First-principles data

Formula & Space group & System & Method & Remark & Result \\
\hline
H-covered InN(000-1) & - & reaction In(CH3)3(g) + H* → In(CH3)2* + CH4(g) (exchange with a surface group; the molecule's C atom bonds to the surface group's H atom, and the rest of the molecule stays on the surface) at a surface N atom, H on three top atoms in four, 1.30 nm² cell & transition-state theory on ωB97M-V//r2SCAN+rVV10 & not checked against measurements & log10 of the rate of crossing the barrier in s⁻¹ (from the gas at 1 Torr, per free site, 550 °C) 1.9; log10 of the rate of crossing the barrier in s⁻¹ (from the gas at 1 Torr, per free site, 700 °C) 1.7; log10 of the rate constant of crossing the barrier in s⁻¹ (from the adsorbed state, 400 °C) 1.7; log10 of the rate constant of crossing the barrier in s⁻¹ (from the adsorbed state, 550 °C) 4.0; log10 of the rate constant of crossing the barrier in s⁻¹ (from the adsorbed state, 700 °C) 5.5 \\
clean Cu(111) surface & - & surface Cu atom (bonded to 9 Cu, and to N of the adsorbate; 0.1 Å above the adsorbate-free surface's top heavy atom) beside intact adsorbed SiH2(NMe2)2, coverage 1.14 per nm² & r2SCAN on r2SCAN+rVV10 geometries & - & Bader charge of Cu (ground state) 0.13 e; Bader charge of Cu (with the core hole, counting its charge) 0.63 e \\
monoclinic ZrO$_{2}$ & P2$_{1}$/c, No. 14 & pair made of silicon at the zirconium position and chlorine at the oxygen position, charge 0, spin 1/2, on the O site with 3 Zr at a mean 2.09 Å, about C1 symmetry, nucleus: Zr with 6 O at 2.11 to 2.30 Å and 1 Cl at 2.54 Å, with the most spin & PBEsol on HSE06 geometries & hardly checked against measurements for such a metal; this charge is never the stable one; the orbital term is left out, and may be large; the isotropic part lacks core polarization & axial ⁹¹Zr hyperfine coupling b (A∥ = a + 2b) -8.93 MHz \\
rutile SnO2 & P42/mnm & vacancy of Sn, net spin 2 μB at charge -2 and 1 μB at charge -3 & HSE06 & one charge is never the lowest (negative U); such values missed their lab check & relaxation energy (charge -2, from the geometry of charge -3) 1.02 eV; Huang Rhys factor (charge -2, from the geometry of charge -3) 29; effective phonon energy (charge -2, along the -2/-3 configuration coordinate) 29 meV; relaxation energy (charge -3, from the geometry of charge -2) 1.31 eV; Huang Rhys factor (charge -3, from the geometry of charge -2) 36; effective phonon energy (charge -3, along the -2/-3 configuration coordinate) 32 meV \\
amorphous phase of In-Ga-Zn-O with 2:1:2 cation stoichiometry & - & hydroxyl's O at interstitial H (charge -1; with two electrons trapped on metals) & LAK on r2SCAN geometries & such values missed their lab check; a learned potential made the glass; most sites may ionize in a larger cell; some sites aren't minima in HSE06; most sites include a lasting rearrangement of the glass; most sites are probably less stable than at charge +1 & size of the quadrupole coupling C_Q of ¹⁷O (mean over 30 sites) 5.58 MHz; size of the quadrupole coupling C_Q of ¹⁷O (lowest of 30 sites) 3.34 MHz; size of the quadrupole coupling C_Q of ¹⁷O (highest of 30 sites) 7.47 MHz; scatter (1σ) of the size of the quadrupole coupling C_Q of ¹⁷O (over 30 sites) 1.13 MHz; size of the quadrupole coupling C_Q of ¹⁷O (mean over the 3 sites where it's bonded to 2 In) 6.35 MHz; size of the quadrupole coupling C_Q of ¹⁷O (mean over the 3 sites where it's bonded to 2 In and 1 Ga) 4.67 MHz \\
perovskite superlattice with BaTiO$_{3}$ and BaZrO$_{3}$ layered parallel to the (111) plane & - & 1 and 1 cation planes in turn, stress-free & PBEsol & not checked against measurements & energy relative to 0.5 perovskite BaTiO3 + 0.5 perovskite BaZrO3 -3.2 meV per formula unit \\
single interstitial In atom in a-Ta$_{4}$N & - & relaxed from the largest voids, mean over sites & r2SCAN & not checked against measurements; a learned potential made the glass & solution energy (against bulk In) 0.60 eV \\
BiSbTe$_{3}$ & P2/m, No. 10 & tungsten interstitial defect, an ordered alloy, in the growth that favours it most, with chemical potentials relative to the elements of 0 eV for W & r2SCAN+rVV10 with HSE06 band edges & an unsure finite-size correction; a lower state may be missing; the defect may not keep this charge in a larger cell; not checked against measurements & formation energy with Fermi level at valence band top (charge +5) 2.48 eV \\